Calculations on migration of the Cl interstitial in tantalum disilicide (P6₂22) (transition state (highest barrier) for (001) in-plane diffusion, Cl surrounded by 2 Si and 3 Ta, host Si off its lattice positions) with r²SCAN yield a vibrational energy ħω of Cl in the fixed host (lowest of three modes) of 19 meV, a vibrational energy ħω of Cl in the fixed host (middle of three modes) of 36 meV and a vibrational energy ħω of Cl in the fixed host (highest of three modes) of 57 meV.